We ran r2SCAN on CaPbSe2 in R-3m and found that its mean atomic volume is 28.1 Å³/atom.
When TaNb3C2P2 in P3m1 is calculated with PET-MAD-S 1.6 (machine-learned potential), the mean atomic volume is 13.7 Å³/atom.
We ran PBEsol on TaMoPt6 in P-6m2 and found that its mean atomic volume is 15.2 Å³/atom.
We ran PBEsol on LaAuS2 in R-3m and found that its mean atomic volume is 30.2 Å³/atom.
When Sr2Bi2O7 in Imma (uniaxial [001] strain of -0.8%) is calculated with HSE06, the mean atomic volume is 14.9 Å³/atom.
When ordered Cd0.4Zn0.6Te in I-4m2 is calculated with LDA, the mean atomic volume is 29.7 Å³/atom.
When B2AsP in Cm is calculated with PET-MAD-S 1.6 (machine-learned potential), the mean atomic volume is 12.7 Å³/atom.
We ran PET-OMAD-S (machine-learned potential) on WPd3Cu2 in P4/mmm and found that its mean atomic volume is 13.6 Å³/atom.
We ran HSE06 on Ba2Sr2CuPdO4Se2 in I-4m2 and found that its mean atomic volume is 19.4 Å³/atom.
When Sn3NO4F3 in R3 (at 10 GPa) is calculated with PBEsol, the mean atomic volume is 13.0 Å³/atom.
When Zn2MgAl2 in I4/mmm is calculated with HSE06, the mean atomic volume is 18.1 Å³/atom.
When PbMnF6 in R-3m is calculated with PBEsol, the mean atomic volume is 12.6 Å³/atom.
We ran r2SCAN+D3(BJ) on CuAgS4O10 in P-1 (remark: doubtful: it relaxed to a cell whose proportions differ from the given one's by over 8%) and found that its mean atomic volume is 15.0 Å³/atom.
We ran r2SCAN on Cd2SrS3 in Immm and found that its mean atomic volume is 22.7 Å³/atom.
We ran rVV10 on In2Br4ICl in Cm and found that its mean atomic volume is 32.3 Å³/atom.
When N in P6_3/mmc (P = 0.5 GPa) is calculated with rVV10 (remark: doubtful: two programs disagree under rVV10), the mean atomic volume is 18.2 Å³/atom.